Computed values

Rb3ScNb2O8 [P-3m1] by DFT-r2SCAN -> mean Bader charge (Rb) 0.86 e, mean Bader charge (Sc) 2.17 e, mean Bader charge (Nb) 2.63 e, mean Bader charge (O) -1.25 e
Sr3Pd2Au2Ge4 [Immm] by DFT-r2SCAN -> mean Bader charge (Sr) 1.44 e, mean Bader charge (Pd) -0.61 e, mean Bader charge (Au) -1.04 e, mean Bader charge (Ge) -0.25 e
RhPt12Ga3 [P4/mmm] by DFT-r2SCAN -> mean Bader charge (Rh) 0.33 e, mean Bader charge (Pt) -0.28 e, mean Bader charge (Ga) 1.00 e
SrPd8Ga4 [I4/mmm] by DFT-r2SCAN -> mean Bader charge (Sr) 1.39 e, mean Bader charge (Pd) -0.40 e, mean Bader charge (Ga) 0.46 e
MoCr2C [Cmcm] by DFT-r2SCAN -> mean Bader charge (Mo) 0.43 e, mean Bader charge (Cr) 0.56 e, mean Bader charge (C) -1.55 e
Mg3Zn8In [P3m1] by DFT-r2SCAN -> mean Bader charge (Mg) 1.56 e, mean Bader charge (Zn) -0.57 e, mean Bader charge (In) -0.11 e
ZrTiCo [Imma] by DFT-r2SCAN -> mean Bader charge (Zr) 1.06 e, mean Bader charge (Ti) 0.67 e, mean Bader charge (Co) -1.74 e
Sc2Au3Ga5 [Cmc2_1] by DFT-r2SCAN -> mean Bader charge (Sc) 1.60 e, mean Bader charge (Au) -1.46 e, mean Bader charge (Ga) 0.24 e
CsV2WO8 [P-3m1] by r2SCAN+U -> mean Bader charge (Cs) 0.92 e, mean Bader charge (V) 2.26 e, mean Bader charge (W) 3.11 e, mean Bader charge (O) -1.07 e
SrCaPt10 [Pmmm] by DFT-r2SCAN -> mean Bader charge (Sr) 1.48 e, mean Bader charge (Ca) 1.51 e, mean Bader charge (Pt) -0.30 e
Ba2ZnIn7 [P-4m2] by DFT-r2SCAN -> mean Bader charge (Ba) 1.26 e, mean Bader charge (Zn) -0.23 e, mean Bader charge (In) -0.33 e
Cs3Nb2Se11 [P2_1/c] by r2SCAN+rVV10 -> mean Bader charge (Cs) 0.82 e, mean Bader charge (Nb) 1.72 e, mean Bader charge (Se) -0.54 e
Fe2RhPt [Cmmm] by DFT-r2SCAN -> mean Bader charge (Fe) 0.75 e, mean Bader charge (Rh) -0.57 e, mean Bader charge (Pt) -0.92 e
Ni2CuBi4 [Cmcm] by r2SCAN+rVV10 -> mean Bader charge (Ni) -0.33 e, mean Bader charge (Cu) -0.03 e, mean Bader charge (Bi) 0.17 e
SrScInBr6 [P-31c] by r2SCAN+rVV10 -> mean Bader charge (Sr) 1.59 e, mean Bader charge (Sc) 1.93 e, mean Bader charge (In) 0.79 e, mean Bader charge (Br) -0.72 e
AuBi2 [Fm-3m] by r2SCAN+rVV10 -> mean Bader charge (Au) -0.72 e, mean Bader charge (Bi) 0.36 e
RbHgScCl6 [P-31c] by r2SCAN+rVV10 -> mean Bader charge (Rb) 0.89 e, mean Bader charge (Hg) 0.98 e, mean Bader charge (Sc) 2.03 e, mean Bader charge (Cl) -0.65 e
Co2Ni5Pt2 [C2/m] by DFT-r2SCAN -> mean Bader charge (Co) 0.41 e, mean Bader charge (Ni) 0.11 e, mean Bader charge (Pt) -0.68 e
MgW4O12 [P1] by r2SCAN+U -> mean Bader charge (Mg) 1.78 e, mean Bader charge (W) 3.09 e, mean Bader charge (O) -1.18 e
Ca2Pt6B [Fm-3m] by DFT-r2SCAN -> mean Bader charge (Ca) 1.37 e, mean Bader charge (Pt) -0.52 e, mean Bader charge (B) 0.40 e
LiMnPu2O8 [Cmmm] by r2SCAN+U -> mean Bader charge (Li) 0.92 e, mean Bader charge (Mn) 1.90 e, mean Bader charge (Pu) 2.70 e, mean Bader charge (O) -1.03 e
RhSnSb [P2_1/c] by DFT-r2SCAN -> mean Bader charge (Rh) -0.66 e, mean Bader charge (Sn) 0.52 e, mean Bader charge (Sb) 0.14 e
YPdSn [Pnma] by DFT-r2SCAN -> mean Bader charge (Y) 1.71 e, mean Bader charge (Pd) -1.24 e, mean Bader charge (Sn) -0.47 e
Li2AgCrCl6 [R3] by r2SCAN+U -> mean Bader charge (Li) 0.92 e, mean Bader charge (Ag) 0.65 e, mean Bader charge (Cr) 1.66 e, mean Bader charge (Cl) -0.69 e
Y6Si2BiTe3 [C2/m] by r2SCAN+rVV10 -> mean Bader charge (Y) 1.72 e, mean Bader charge (Si) -2.17 e, mean Bader charge (Bi) -1.70 e, mean Bader charge (Te) -1.42 e
CsTl(SH)2 [I4/m] by r2SCAN+rVV10 -> mean Bader charge (Cs) 0.80 e, mean Bader charge (Tl) 0.58 e, mean Bader charge (H) -0.05 e, mean Bader charge (S) -0.64 e
Pd3Cu2Sn [Cmmm] by DFT-r2SCAN -> mean Bader charge (Pd) -0.40 e, mean Bader charge (Cu) 0.21 e, mean Bader charge (Sn) 0.79 e
Ba3Al2Bi4 [C2/c] by r2SCAN+rVV10 -> mean Bader charge (Ba) 1.31 e, mean Bader charge (Al) 1.34 e, mean Bader charge (Bi) -1.65 e
Ba2Sr2Bi2O [I4/mmm] by r2SCAN+rVV10 -> mean Bader charge (Ba) 1.30 e, mean Bader charge (Sr) 1.39 e, mean Bader charge (Bi) -1.92 e, mean Bader charge (O) -1.54 e
La2Mo2Si2C [C2/m] by DFT-r2SCAN -> mean Bader charge (La) 1.48 e, mean Bader charge (Mo) 0.34 e, mean Bader charge (Si) -1.02 e, mean Bader charge (C) -1.61 e
Ti6VIn [R-3m] by DFT-r2SCAN -> mean Bader charge (Ti) 0.46 e, mean Bader charge (V) -1.05 e, mean Bader charge (In) -1.68 e
La5Mg [R32] by DFT-r2SCAN -> mean Bader charge (La) 0.08 e, mean Bader charge (Mg) -0.42 e